r2SCAN+U and HSE06 run on monoclinic Cr1 Mg1 O7 P2 (space group C2) finished: frequency of the most intense IR-active phonon = 1053 cm⁻¹, I_IR of the strongest band = 1766 km/mol, combined IR intensity of all vibrational modes = 8216 km/mol, highest LO frequency of the IR-active modes = 1259 cm⁻¹
r2SCAN+U and HSE06 run on monoclinic Ca2 O8 V3 (space group C2/m) finished: frequency of the most intense IR-active phonon = 556 cm⁻¹, I_IR of the strongest band = 2820 km/mol, combined IR intensity of all vibrational modes = 14936 km/mol, highest LO frequency of the IR-active modes = 849 cm⁻¹
r2SCAN+rVV10 and r2SCAN run on monoclinic O9 S2 W1 (space group P2_1/c) finished: frequency of the most intense IR-active phonon = 1376 cm⁻¹, I_IR of the strongest band = 831 km/mol, combined IR intensity of all vibrational modes = 7353 km/mol, highest LO frequency of the IR-active modes = 1436 cm⁻¹
r2SCAN and HSE06 run on monoclinic Ba3 O9 Pt1 Ru1 Y1 (space group C2/m) finished: frequency of the most intense IR-active phonon = 657 cm⁻¹, I_IR of the strongest band = 2190 km/mol, combined IR intensity of all vibrational modes = 14313 km/mol, highest LO frequency of the IR-active modes = 768 cm⁻¹
PBEsol+U run on Ce3CoAlS7 (space group P63) finished: frequency of the most intense IR-active phonon = 263 cm⁻¹, I_IR of the strongest band = 947 km/mol, combined IR intensity of all vibrational modes = 5977 km/mol, highest LO frequency of the IR-active modes = 482 cm⁻¹
r2SCAN run on triclinic O14 P4 Rh2 Sr1 (space group P-1) finished: frequency of the most intense IR-active phonon = 962 cm⁻¹, I_IR of the strongest band = 4404 km/mol, combined IR intensity of all vibrational modes = 18856 km/mol, highest LO frequency of the IR-active modes = 1232 cm⁻¹
r2SCAN+U and HSE06 run on monoclinic Mn1 Ni1 O12 V4 (space group C2) finished: frequency of the most intense IR-active phonon = 668 cm⁻¹, I_IR of the strongest band = 9265 km/mol, combined IR intensity of all vibrational modes = 19752 km/mol, highest LO frequency of the IR-active modes = 1028 cm⁻¹
r2SCAN+U+rVV10 and HSE06 run on CdCl2-type MnCl2 finished: frequency of the most intense IR-active phonon = 180 cm⁻¹, I_IR of the strongest band = 410 km/mol, combined IR intensity of all vibrational modes = 482 km/mol, highest LO frequency of the IR-active modes = 290 cm⁻¹